Ni2CuAl (Pmmm) by optPBE-vdW → near-Fermi-level density of states (DOS, window half-width ≈ 0.2 eV) 0.367 states/eV per atom, average vF 5.650 10⁵ m/s, G_VRH 61.64 GPa, polycrystalline Young's modulus (Hill) 163.6 GPa, ν_VRH 0.327, longitudinal sound velocity vl (polycrystalline) 5.723 km/s
GeTe (P3m1), 2D slab, 2 layers by rVV10 → cleavage energy Ecl 0.5 J/m2
HfPd6Ag (P4/mmm), Li_{Pd} defect (next to 4 Ag and 8 Pd), 1 in 24 by r²SCAN → substitution energy E_sub -0.6 eV
YTi2Pd9 (P4/mmm), Pt_{Pd} defect (site 4 of 4), 1 in 18 by HSE06 → near-Fermi-level density of states (DOS, window half-width ≈ 0.4 eV) 0.156 states/eV per atom
Ti5MnRh4 (P4/mmm), (110) surface, 8.4 Å film by PBEsol → vacuum work function 4.5 eV
La2AgCu (Pmn2_1), (100) surface plane, 7.0 Å film by HSE06 (remark: doubtful: it includes the strain energy of another functional's geometry) → surface formation energy 0.9 J/m2
rock-salt AgBr (Fm-3m), (001) surface, 14.2 Å film by r²SCAN → ionization energy 5.6 eV [experiment: AgBr (Fm-3m): ionisation energy 6 eV (photoemission threshold)]
TiPd5Si (P4/mmm), neutral Pd_{i} defect, 28-atom cell, from the pure elements by HSE06 (remark: doubtful: it includes the strain energy of another functional's geometry) → ΔEf 1.1 eV
Ca4GeP (P4/mmm) by r²SCAN → near-Fermi-level density of states (DOS, window half-width ≈ 0.4 eV) 0.358 states/eV per atom
BaYZn2Ge2 (P6_3/mmc), Ag_{Zn} defect, 1 in 12 by MACE-MPA-0 (machine-learned potential) → substitution energy E_sub 0.0 eV
FeSi-type PdAl, Au_{Pd} defect, 1 in 16 by r²SCAN+rVV10 (remark: doubtful) → substitution energy E_sub 0.7 eV
Sr2NiO3Cl (P4/nmm), (100) surface plane, 7.6 Å film by HISS (remark: doubtful: it includes the strain energy of another functional's geometry) → surface formation energy 0.7 J/m2
CuGeO3 (P2_1/c), (010) surface plane, 6.8 Å film by PBEsol → electron affinity χ 6.3 eV
TaMo3S4Se4 (P1), Te_{Se} defect (site 3 of 4), 1 in 8 by PET-OMat-S (machine-learned potential) (remark: doubtful: it includes the strain energy of another functional's geometry) → substitution energy E_sub 0.6 eV
Pb2ZnO2Cl2 (C2/m) by LDA (remark: doubtful: it includes the strain energy of another functional's geometry) → heat of formation -1.4 eV per atom
YRu6P4 (P-6m2), neutral P vacancy (9-fold site), 33-atom cell by PBEsol → near-Fermi-level density of states (DOS, window half-width ≈ 0.4 eV) 0.714 states/eV per atom